| Compound | Functional | Remark | Static dielectric constant |
|---|---|---|---|
| amorphous Hf76Zr17Y7 oxynitride with 47% N | r2SCAN | a learned potential made the glass | 27.051 |
| amorphous Hf59La41 oxynitride with 29% N | r2SCAN | a learned potential made the glass | 22.831 |
| amorphous indium gallium silicon oxide (Ga/(In+Ga+Si) = 0.09, Si/(In+Ga+Si) = 0.09) | r2SCAN | a learned potential made the glass | 15.388 |
| amorphous Hf57Zr27Si16 oxynitride with 18% N | r2SCAN | a learned potential made the glass | 19.405 |
| a-Sb–Se (6 at.% Sb and 94 at.% Se) | r2SCAN | a learned potential made the glass | 11.151 |
| a-Ge–Si–Se (43 at.% Ge, 20 at.% Si and 37 at.% Se) | r2SCAN | a learned potential made the glass | 14.258 |
| amorphous Al82Ta18 oxide | r2SCAN | a learned potential made the glass | 10.086 |
| a-TaZrHfOx (Ta:Zr:Hf = 71:17:12) | r2SCAN | a learned potential made the glass | 19.665 |
| a-SiAlCaOx (Si:Al:Ca = 63:32:5) | r2SCAN | a learned potential made the glass | 4.875 |
| a-NbTiLaOx (Nb:Ti:La = 40:34:26) | r2SCAN | a learned potential made the glass | 23.820 |
| a-As–Se–S (45 at.% As, 21 at.% Se and 34 at.% S) | r2SCAN | a learned potential made the glass | 10.329 |
| amorphous Si79Mg21 oxynitride with 58% N | r2SCAN | a learned potential made the glass | 7.844 |
| amorphous aluminum hafnium oxide (Hf/(Al+Hf) = 0.15) | r2SCAN | a learned potential made the glass | 10.690 |
| a-In-Sn-O (cation ratio In:Sn = 68:32) | r2SCAN | a learned potential made the glass | 15.202 |
| a-HfLaYSiOx (Hf:La:Y:Si = 53:19:19:9) | r2SCAN | a learned potential made the glass | 19.762 |
| a-Si-Ba-La-O-N (cation ratio Si:Ba:La = 58:21:21, N/(N+O) = 0.38) | r2SCAN | a learned potential made the glass | 13.425 |
| amorphous Sn56Zn44 oxide | r2SCAN | a learned potential made the glass | 14.642 |
| a-In-Sn-O (cation ratio In:Sn = 62:38) | r2SCAN | a learned potential made the glass | 15.357 |
| a-HfLaSrAlOx (Hf:La:Sr:Al = 31:24:24:21) | r2SCAN | a learned potential made the glass | 16.440 |
| a-AlBaHfOx (Al:Ba:Hf = 73:20:7) | r2SCAN | a learned potential made the glass | 9.986 |
| a-Hf-Al-Si-Zr-O-N (cation ratio Hf:Al:Si:Zr = 50:18:18:14, N/(N+O) = 0.44) | r2SCAN | a learned potential made the glass | 20.610 |
| a-Ge–Sb–Te (7 at.% Ge, 38 at.% Sb and 55 at.% Te) | r2SCAN | a learned potential made the glass | 50.848 |
| a-HfMgTaOx (Hf:Mg:Ta = 52:30:18) | r2SCAN | a learned potential made the glass | 18.424 |
| a-TiSiNbOx (Ti:Si:Nb = 59:30:11) | r2SCAN | a learned potential made the glass | 14.883 |